Simulation summary

Compound; Symmetry; System; Functional; Remark; Result
Ta3GaB4; No. 47; -; r²SCAN; -; V/N 10.8 Å³/atom
WNiB2; No. 51; -; r²SCAN; -; magnetization M 0.00 μ_B/atom
LiAlSiS4; No. 82; -; r²SCAN; without LO-TO splitting; highest Γ-point phonon frequency 532 cm-1
Y3AsS2; No. 71; wavelength: 633, thickness: 200; PBEsol; -; "a* (CIE 1976 L*a*b*) 4; CIE 1976 colour parameter b* -15; CIELAB chroma 16; solar absorptance of a flat surface 44 %; daylight transmittance at a film thickness of 200 nm 3 %; photon-energy span of the hyperbolic band 0.00 eV"
Nb2Pd3Se8; No. 55; -; r²SCAN; -; heat of formation -0.73 eV atom⁻¹
LiMg2Zr; No. 187; -; r²SCAN; -; magnetization M 0.00 μ_B/atom
Na2PdTe2; No. 36; -; HSE06; -; calculated minimum direct band gap 1.63 eV
SrPtSb-type BaPtAs; -; -; r2SCAN+rVV10, harmonic; -; "softest optical mode frequency at the Γ point (r2SCAN, negative for an unstable mode) 72 cm-1; max. phonon frequency at q = 0 (r2SCAN, without NAC) 198 cm-1; softest cell-doubling zone-boundary phonon in r2SCAN (imaginary frequencies given as negative) 49 cm-1; r²SCAN minimum phonon frequency (negative if imaginary, otherwise set to 0) 0 cm-1; highest frequency in the r²SCAN phonon dispersion 209 cm-1; avg. phonon freq. (DFT, r2SCAN) 103 cm-1"
Ag9Cu8Ga21O36; P-3m1; -; PBEsol; -; heat of formation -1.39 eV atom⁻¹
LiZnInS2; No. 160; -; r²SCAN; -; "ion-clamped dielectric constant 6.28; lowest optical phonon frequency 61 cm-1; max. Gamma-point phonon frequency (incl. LO/TO splitting) 362 cm-1; frequency of Li vibrating in phase with its periodic images 220 cm-1"
lutetium orthovanadate (LuVO4); No. 88; temperature: 300; Boltzmann equation in PET-MAD, on a structure that the potential relaxed and DFT didn't; -; "off-diagonal fraction κOD/κL at room temperature (phonon Boltzmann transport, MLFF) 7 %; 4ph share of the total scattering rate of heat-carrying phonons at room temperature (phonon BTE with an ML potential) 4 %; phonon mean-free-path at a normalised accumulated thermal conductivity of 0.5 at room temperature (Peierls–Boltzmann equation, ML interatomic potential) 25.8 nm"
YOsH6; No. 119; -; r²SCAN; -; V/N 10.4 Å³/atom
HfTiInC; No. 186; -; PBEsol; -; heat of formation -0.74 eV atom⁻¹
BaHf2GeS6; No. 26; -; r²SCAN; -; magnetization M 0.00 μ_B/atom
ZnGaBS4; No. 82; -; HSE06; -; magnetization M 0.00 μ_B/atom
Li4(OH)3Cl; No. 11; -; r²SCAN; -; "calculated density 1.57 g/cm^3; energy above the lowest-energy combination of other phases -8 meV atom⁻¹; cohesive energy Ec 3.83 eV atom⁻¹"